Simulation summary

| formula | symmetry | case | functional | result |
|---|---|---|---|---|
| Ti₃HfLu₄O₁₄ | #166 | - | r²SCAN+U | formation energy -3.68 eV per atom |
| Y3Pt3InSb2 | Imm2 | (021) surface | DFT-r2SCAN | E_surf 1.27 J m-2 |
| Zn₂HgCu₂ | #139 | - | r²SCAN+rVV10 | spin polarization P of the electric current (P < 0 for minority spin) 0.00 %; rms Fermi velocity 13.43 10⁵ m/s; minimum directional plasma frequency 8.47 eV; ρλ product 9.3 10⁻¹⁶ Ω m²; product of bulk resistivity and mean free path along the most favourable axis 9.2 10⁻¹⁶ Ω m²; ρλ along the worst axis 9.5 10⁻¹⁶ Ω m² |
| ScHfN2 | I41/amd | - | phonons alone in r²SCAN, at 300 K | electronic mean free path ℓ at T = 300 K calculated with r²SCAN 9.6 nm |
| Cu₁₂Li₃Si₄ | #220 | start: r²SCAN | G0W0@r²SCAN | G0W0 electron lifetime at 2 eV 14.8 fs; electron λ_inel (2 eV, G₀W₀) 5.9 nm; quasihole lifetime at 2 eV from one-shot GW 12.8 fs; hole λ_inel (2 eV, G₀W₀) 1.9 nm; electron λ_inel (5 eV, G₀W₀) 1.8 nm |
| Sc2Nb2SnC3 | P63/mmc | (10-12) surface | DFT-PBEsol | vacuum work function 3.25 eV |
| AcMgCdAl2 | P42/mmc | spin-orbit: if heavy | the Boltzmann equation for a metal (r²SCAN, scaled by Ziman's formula, with PBEsol's spin-orbit correction) | ρph(77 K) from Ziman's formula (r2SCAN, with any SOC correction) 2.77 μΩ cm |
| nickel diphosphide | #58 | spin-orbit: if heavy | phonons alone in r²SCAN, at 300 K | resistivity due to phonon scattering at 300 K, calculated with the r2SCAN functional and any correction for spin-orbit interaction 17.67 μΩ cm; electronic mean free path ℓ at T = 300 K from r²SCAN, with any spin–orbit coupling correction included 26.8 nm |
| MoTa₂CN₂ | #38 | - | DFT-r2SCAN | r2SCAN electron-phonon resistivity at 300 K in the lowest-resistivity direction 23.22 μΩ cm; resistivity ratio of the least conductive to the most conductive direction at the r2SCAN level 1.65; phonon contribution to the resistivity at 77 K (Ziman formula, r2SCAN meta-GGA) 2.30 μΩ cm; phonon-limited temperature coefficient of resistivity α (r2SCAN, 300 K) 0.491 % per K; Drude relaxation time at 300 K (r2SCAN) 46.4 fs; ħω_p (r²SCAN) 1.85 eV |
| Ti₄Al₃N₇ | #156 | (01-12) surface | DFT-r2SCAN | E_surf 1.82 J m-2 |
| HgGeS | #11 | (100) surface | r²SCAN+rVV10 | E_surf 0.28 J m-2 |
| GeSeS | #52 | carriers: holes | DFT-HSE06 | hole mass mh along the lowest-mass direction with the HSE06 hybrid functional 0.70 m_0; maximum effective mass of holes over all directions with the HSE06 hybrid functional 9.96 m_0; assured m*_DOS,h (HSE06) 1.50 m_0; valence-band Nv*K* at the HSE06 level 10.9; assured hole complexity factor calculated with the HSE06 hybrid functional 1.7; smallest HSE06-calculated vertical energy distance from the hole band to the next band near the VB edge 0.06 eV |